An S vacancy (charge -2; spin moment 2 μB; 1.6 Å into the monolayer MoS2 from the interface; nearest its centre are Mo at 2.4 Å, Mo at 2.5 Å and Mo at 2.5 Å) in a stack of amorphous Al2O3 on monolayer MoS2 was studied in PBEsol on HSE06+D3(BJ) geometries (remark: atoms' shifts narrowly missed their lab check; one small model of the interface), where its defect-induced initial-state S 2p binding-energy shift for one atom 3.2 Å from the defect center (higher-valued of 2 site types at that distance) equals -0.81 eV, its initial-state S 2p BE with the defect minus that without it, for one atom 3.3 Å from the defect center equals -0.85 eV, its initial-state Mo 3d BE with the defect minus that without it, for one atom 3.9 Å from the defect center equals -0.78 eV, its initial-state Mo 3d BE with the defect minus that without it, for one atom 4.0 Å from the defect center equals -0.76 eV, its initial-state Mo 3d BE with the defect minus that without it, for one atom 4.1 Å from the defect center equals -0.74 eV and its mean defect-induced chemical shift of the sulfur 2p binding energy (initial state, 2 atoms at 4.4 Å from the defect centre) equals -0.89 eV.